r²SCAN predicts that the Sr-Ag-Ga compound SrAg3Ga2 (P6/mmm, No. 191) has a bulk modulus K of 67 GPa.